DFT results

When a (101) slab of orthorhombic RhTmZn (Pnma, no. 62) (slab: large) is calculated with BEEF-vdW, on RPBE's structures, the adsorption energy of C by BEEF-vdW is 2.53 eV.